Computed values

When the (110) face of Ba5Ga2Bi5 (space group #12) (4.5 Å film) is calculated with HISS, the vacuum work function is 2.98 eV. When Be2Ge2PAs3 (space group #5) is calculated with LDA, the calculated E_gap is 0.51 eV. When neutral V_O (site 2 of 5) in Y3WO7 (space group #20) (44-atom cell, from the pure elements) is calculated with HSE06 (remark: doubtful: it includes the strain energy of another functional's geometry), the E_form is 1.75 eV. When neutral Cu_i in half-Heusler MgCuSb (24-atom cell) is calculated with r²SCAN, the N(E) within ~0.4 eV of EF is 0.154 states/eV per atom. When the (11-20) face of Fe2Co3Pd3 (space group #156) (5.3 Å film) is calculated with HISS, the vacuum work function is 4.50 eV. We ran HSE06 on Fe3Co (space group I4/mmm) and found that its maximum local spin moment is 3.078 μ_B. We ran SOGGA11 on P_Te in ordered Mg0.25Hg0.75Te (space group #121) (1 in 16) and found that its calculated largest energy gap near the Fermi level is 0.804 eV and its calculated energy of the lowest unoccupied state relative to the highest occupied state is 0.000 eV. We ran HSE06 on the (11-20) face of Cd2Zn2Se3Te (space group #160) (6.3 Å film) and found that its average nearest-neighbor distance is 2.517 Å, its z_max − z_min of the slab's atomic positions is 4.673 Å and its shortest interatomic contact is 2.392 Å.